Simulation summary

According to DFT-PBEsol, Fe at the Cr position (Fe_Cr) in CrAu5 intermetallic in Cmmm, #65 (1/4 substitution) (remark: doubtful: it relaxed to a cell whose proportions differ from the given one's by over 8%) has a mean density of states in a window of roughly ±0.4 eV centred on EF of 0.505 states/eV per atom, a spin polarization near the Fermi level of 25.64 %, a total spin moment ms of the cell of 1.172 μB and a maximum local spin moment of 3.647 μB.
At the DFT-PBEsol level, Sc at the Nb position (Sc_Nb) in NbW2 intermetallic in Fd-3m, #227 (1/8 substitution) shows a mean density of states in a window of roughly ±0.4 eV centred on EF of 0.817 states/eV per atom.
According to DFT-r2SCAN, the (10-11) Pt surface in P63/mmc, #194 (slab thickness = 8.6 Å) has a mean density of states in a window of roughly ±0.4 eV centred on EF of 1.254 states/eV per atom.
According to HISS, LaFe4Al8 intermetallic in I4/mmm, #139 has a mean density of states in a window of roughly ±0.4 eV centred on EF of 0.242 states/eV per atom, a spin polarization near the Fermi level of -11.79 % and a maximum local spin moment of 2.790 μB.
At the DFT-r2SCAN level, vanadium at the Ti position (site 1 of 3) in titanium molybdenum carbide (Ti5Mo2C7) in R-3m, #166 (20% V substitution) shows a mean density of states in a window of roughly ±0.4 eV centred on EF of 0.313 states/eV per atom.
According to mBEEF, Au at the Ag position (Au_Ag) in Mg13Ag2 intermetallic in P-1, #2 (1/6 substitution) has a mean density of states in a window of roughly ±0.4 eV centred on EF of 0.333 states/eV per atom.
According to SG4, a neutral Si vacancy (V_Si) (site 3 of 3) in zirconium cobalt silicide (ZrCoSi3) in Cmmm, #65 (50-atom simulation cell) has a mean density of states in a window of roughly ±0.4 eV centred on EF of 0.392 states/eV per atom.
According to DFT-HSE06, a neutral Ga antisite on the In site (Ga_In) (next to 4 P) in Ga1 In3 P2 Sb2 in R3m, #160 (32-atom simulation cell) has a mean density of states in a window of roughly ±0.4 eV centred on EF of 0.027 states/eV per atom.